Calculated properties

With r²SCAN-D4/SMD//B3LYP-D4, we obtain for the Sn-O bond-breaking step in wet etching of a tin-oxo resist by aqueous HF (cluster model Sn(CH3)2(OH)-OSn(OH)2CH3) (3 further explicit waters, etchant at 1 mol/L, a path on which the metal first binds the new group) (remark: this method missed its lab check; the change with temperature is unreliable; the metal has fewer neighbors than in many solids, so may react far more easily than its film; the metal may hold too few waters; ωB97M-V's barriers on metals are below measured ones; forms with a further bridge, which can be much lower, were left out) a log10 of the reaction rate per bond in 1/s from the Eyring equation at 80 °C with 1 M etchant of 8.3.
With LC-ωPBE-D3(BJ)/SMD//B3LYP-D4, we obtain for the wet-etch reaction in which HF in water breaks the Si-Si bond of silicon modeled as a Si(OH)3-SiF3 cluster (3 further explicit waters, etchant at 1 mol/L, associative path) (remark: this method missed its lab check) a Gibbs free energy of the reactant complex relative to the separated reactants at 25 °C of 15.5 kJ mol⁻¹, a Gibbs free energy of the first transition state (Si-F bond formation and 2 H transfers) relative to the separated reactants at 25 °C of 35.7 kJ mol⁻¹, a free energy of intermediate 1 (adduct) at 25 °C with respect to the separated reactants of 17.2 kJ mol⁻¹, a ΔG(TS2, Si–Si cleavage) vs. separated reactants at 25 °C of 53.4 kJ mol⁻¹, a second-intermediate free energy referenced to the free reactants (bond broken, entering group bonded to the centre, 25 °C) of 24.9 kJ mol⁻¹ and a relative Gibbs energy of the post-reaction complex (25 °C, separated reactants as zero) of -105.4 kJ mol⁻¹.
Calculations on the gas-phase dissociative ionization e⁻ + V(O)Et3 → V(O)Et2⁺ + C2H5 + 2 e⁻ with r²SCAN-D4//ωB97X-D3(BJ) (remark: not checked against measurements) yield a thermochemical reaction threshold ΔE(0 K) of 8.88 eV.
Calculations on N-site C complexed with N-site C in sinoite (disilicon dinitride oxide) (charge -1, spin 1/2, about C1 symmetry, nucleus: N with 3 Si at 1.71 to 1.75 Å, 5.53 Å from the atom with the most spin) with PBEsol on HSE06 geometries yield a ¹⁴N Fermi contact hyperfine constant of 6.12 MHz, a ¹⁴N anisotropic hyperfine constant b (A∥ = a + 2b) of 0.90 MHz, an e²Qq/h (¹⁴N) of -2.09 MHz and a Voronoi spin population of the atom of 0.018 electrons.
With PBEsol ΔSCF on r²SCAN+rVV10 geometries, we obtain for a surface O atom (bonded to 2 Zr, and to Si of the adsorbate; 0.1 Å above the adsorbate-free surface's top heavy atom) beside reacted SiMeCl3 (split into CH3Cl2Si (on O and Zr) and Cl (on Zr)) on ZrO2(-111) (monoclinic, clean surface) (coverage 0.75 per nm²) (remark: its lab check passed, but had no case like this; other products may be lower) an O 1s binding energy (referenced to the vacuum level of the adsorbate-free surface, calibrated to one measured line) of 536.64 eV and a ΔEB(O 1s) relative to the substrate line of 1.30 eV.
With PW6B95-D3(BJ)//ωB97X-D3(BJ), we obtain for the reactant complex of the gas-phase silylation Ru(CH2CHCH2)2(cod) + Si2H6 → Ru(CH2CHCH2)(SiH3)(cod) + SiH3CH2CHCH2 (singlet; cod: 1,5-cyclooctadiene) (remark: not checked against measurements) an enthalpy relative to the separated reactants at 298 K of 33.9 kJ mol⁻¹.
With RPBE//r²SCAN+rVV10, we obtain for the etch step (*O)2SiCl2 + HCl(g) → (*O)SiCl3 + *OH (HCl breaking the Si-O back bond; once the site has reacted with 1 HCl) on chlorine-covered α-cristobalite SiO2(101) at 4.9 Cl atoms/nm² (1.63 nm² cell) (remark: not checked against measurements) an adsorption energy ΔE_ads of the unreacted species (more negative = more strongly bound) of 0.33 eV, a ΔE (separated reactants → product) of 1.44 eV and a ΔEr for the best of the sites examined (separated reactants to product) of 0.29 eV.
With DFT (r2SCAN), we obtain for TiSi2 [Cmcm] (C49 structure, axes a < c < b, in shear on (001) along [100], other stresses relaxed) (remark: not checked against measurements; approximate; only a few wavevectors were tested) a critical true stress σc (elastic instability occurs first) of 17.0 GPa and an engineering shear strain at which the crystal first becomes unstable of 15.1 %.
Calculations on the reaction Cl(g) → Cl(surface) on initially bare In0.5Ga0.5As(110), after adsorbing 2.7 Cl per nm² (1.46 nm² cell) with r²SCAN+rVV10 (remark: this method missed its lab check on metals; a rebuilt layer, which a real surface needn't reach; the alloy is an ordered stand-in) yield a mean energy of reaction for building up this coverage from zero of -3.34 eV.
Calculations on a surface Cu atom (bonded to 9 Cu, and to C of the adsorbate; 0.2 Å above the adsorbate-free surface's top heavy atom; one of 2 alike) beside the adsorbed product of the step W(CO)6 → W(CO)5* + CO* on bare Cu(111) (coverage 1.14 per nm²) with RPBE ΔSCF on r²SCAN+rVV10 geometries (remark: its lab check passed, but had no case like this; the product may have lower forms) yield a binding energy of the Cu 2p3/2 photoemission line (zero at the Fermi level, calibrated using one measured line) of 932.65 eV and a ΔEB(Cu 2p3/2) relative to the substrate line of -0.16 eV.
Calculations on an O atom (bonded to 2 In and 1 Zn at 1.94 to 2.04 Å) in a-In-Zn-O (cation ratio In:Zn = 2:1) (defect-free, quenched sample 8) with LAK on r²SCAN geometries (remark: such values missed their lab check; a learned potential made the glass) yield a NQCC C_Q for ¹⁷O of 5.10 MHz.
With B2GP-PLYP-D3(BJ)//ωB97X-D3(BJ), we obtain for the gas-phase dissociative electron attachment e⁻ + GaMe2(iPr-amd) → GaMe(iPr-amd) + CH3⁻ (iPr-amd: N,N'-diisopropylacetamidinato) (remark: not checked against measurements) a thermochemical reaction threshold ΔE(0 K) of 3.35 eV.
With r²SCAN on r²SCAN+rVV10 geometries, we obtain for a surface Zn atom (bonded to 2 O and F, and to Cl of the adsorbate; 1.2 Å below the adsorbate-free surface's top heavy atom) beside reacted SiMe3Cl (split into C3H9Si (on F) and Cl (on Zn)) on fluorinated wurtzite ZnO(10-10), with 11.9 F per nm² (coverage 0.75 per nm²) (remark: the surface is metastable, as it has a lower form; other products may be lower) an initial-state Bader charge of Zn (no core hole) of 1.32 e and a final-state Bader charge of Zn, including the core-hole charge of 1.89 e.
Calculations on Si transport along the symmetric Σ13 (431)[-111] tilt grain boundary in bcc Mo with RPBE (remark: the same calculation in r2SCAN missed its lab check) yield a solute segregation energy from the preferred site in bulk molybdenum (negative for binding) of -0.70 eV.
Calculations on the band of the rock of CH2 bonded to C and Ru (mixed with the rock of CH3 bonded to C; twist of CH2 bonded to C and Ru; the lower in wavenumber of 2 such; one mode per cell) at the reacting site after the step Ru(dmbd)(CO)3 → Ru(dmbd)(CO)2* + CO* (dmbd = 2,3-dimethylbutadiene) on bare W(110) (1.1 nm² cell) with rev-vdW-DF2 (remark: not checked against measurements; the product may have lower forms) yield an IR intensity per cell with the field normal to the surface of 0.2 km/mol.
Calculations on brittle cleavage along a (111) sheet of Mn solutes occupying Co lattice sites in cubic CoSi2 (cobalt disilicide) [Fm-3m] (fluorite-type structure, 2.05 Mn per nm² or 1 per 4 primitive cells of the plane, neutral cell, cut between atomic planes 1.53 Å apart, with Si outermost on both sides) with PBEsol on rescaled r²SCAN geometries (remark: not checked against measurements) yield a change in relaxed work of separation per Mn atom (bulk-to-surface segregation energy, negative if embrittling) of -0.05 eV, a relative shift of the relaxed separation work from the pure-crystal value of -0.5 % and an energy per unit cross-sectional area to cleave into two relaxed surfaces of 3.41 J/m².
Calculations on mode I cleavage on (100) in orthorhombic Mo2C (dimolybdenum carbide) [Pbcn] (ζ-Fe2N-type structure, axes a < c < b, a cut that shares one atomic plane's atoms between the two sides, with C outermost on both sides) with DFT (r2SCAN) (remark: this cut was chosen for its relaxed work, and a flat one may break fewer bonds) yield a rigid-body separation energy E_sep at a crack opening of 0.15 Å of 0.197 J/m², a rigid-body separation energy E_sep at a crack opening of 0.3 Å of 0.688 J/m², a rigid-body separation energy E_sep at a crack opening of 0.45 Å of 1.346 J/m², a rigid-body separation energy E_sep at a crack opening of 0.6 Å of 2.075 J/m², a rigid-body separation energy E_sep at a crack opening of 0.8 Å of 3.050 J/m² and a rigid-body separation energy E_sep at a crack opening of 1.05 Å of 4.150 J/m².
Calculations on an ordered monolayer of the carboxylic acid C7H5F9O2 (R-COOH → RCOO* + ½ H2, R = 1H,1H,2H,2H-perfluorohexyl) on clean Ru(0001) with BEEF-vdW on rev-vdW-DF2 geometries (remark: not checked against measurements; a small difference, which magnifies errors) yield a reaction energy per additional molecule as coverage goes from 2.27 to 2.65 nm⁻² (negative if favourable) of -1.5 eV and a reaction energy per additional molecule as coverage goes from 2.65 to 3.17 nm⁻² (negative if favourable) of -1.5 eV.
Calculations on the reaction Zr(CH3O)(MeCp)(CH3)* → Zr(MeCp)(CH3)* + CH3O* on Al-terminated D023-ZrAl3(110) with r²SCAN+rVV10//rev-vdW-DF2 (remark: the same calculation in rev-vdW-DF2 missed its lab check) yield a transition-state energy relative to the adsorbed reactant of 0.87 eV.
With HSE06 (partly with r²SCAN force constants) + T-matrix and Boltzmann transport, we obtain for Na on C's site in 4H-SiC [P63mc] (4H polytype, hexagonal (h) C site, charge +2, 1 unpaired electron, Na relaxed off the site, like an interstitial beside a vacancy, no free-carrier scattering, averaged over directions) (remark: the same calculation in r2SCAN missed its lab check on dopants that give free carriers; the defect's scattering is probably a little low; leaves out scattering by the defect's spin or reorientation; may not be converged in the phonon mesh; rough, as it's largely extrapolated to long waves; from a small supercell, whose images affect the defect strongly; rough, as a distortion around the defect is nearly unstable) a phonon heat conductivity for 1 × 10²¹ defects per cubic centimeter at room temperature of 46.4 W/(m·K).
Calculations on an As dangling bond with three Ga back bonds close to the interface of HfO2 on (110) GaAs (1.3 Å into the GaAs from interface 1, the upper (110) face of GaAs against HfO2, total charge +1, reaction: As-H + H on an anion → bare As + H2) with HISS + transition-state theory with a kT/h prefactor (remark: one path at one site in one model; an end point may not be fully relaxed; more than one step, with one saddle converged; HSE06 and r2SCAN have different tops; not checked against measurements) yield a log10 kf (kf in s⁻¹, ZPE-corrected) at 125 °C of -10.2 and a log10 kf (kf in s⁻¹, ZPE-corrected) at 400 °C of -0.5.
With harmonic transition-state theory on rev-vdW-DF2, we obtain for RhF6(ads) → RhF5(ads) + F(ads) on Rh(111) at a B precoverage of 23.8 nm⁻² (1.01 nm² cell) (remark: this method missed its lab check on clean surfaces' barriers; the surface itself rearranges; the layer rearranges into a lower form than its reference; an adsorbed state may be short-lived; the layer has a lower arrangement that the search missed; counts from the reactant's rearranged layer; may be too fast, as any rise to the separated fragments isn't counted) a 200 °C forward rate constant, log10(k/s⁻¹) of 11.8, a 300 °C forward rate constant, log10(k/s⁻¹) of 11.9 and a 400 °C forward rate constant, log10(k/s⁻¹) of 12.0.
With r²SCAN+rVV10, we obtain for the reaction Si-Si + H2 → Si-H + H-Si of one molecule with one Si-Si bond in Si-rich a-SiN:H with 13 at.% H (Si52N56H16 model) (at one 2.37 Å bond picked as typical, with the attacked Si bonded to 2 N and 2 Si, and the leaving Si to 1 H, 2 N and 1 Si at angles of 100°, 114° and 119° to the bond, with the molecule beside it, before it reacts) (remark: the glass is a bond-switching model) a Bader atomic charge Q of the attacked silicon centre of 1.56 e, an AIM charge on the departing silicon atom of 2.04 e, a Bader charge on the attacking H atom of the molecule of 0.02 e and an AIM charge on the hydrogen atom being transferred of -0.04 e.
With RPBE+D4, we obtain for F impurity at the coincidence-matched Mo(110)/bilayer-graphene heterointerface (one solute atom per 1.12 nm², matched at 16:22 surface cells, rotated by 6.2°, graphene strained by -0.1% and -2.6%) (remark: the same calculation in r2SCAN missed its lab check; an idealized interface, with no sites tried inside the graphene; its dispersion energy is unsure; its electronic state is unsure) a W_sep(with solute) − W_sep(clean) per solute atom (Rice-Wang, solute on the graphene fracture surface) of 1.42 eV.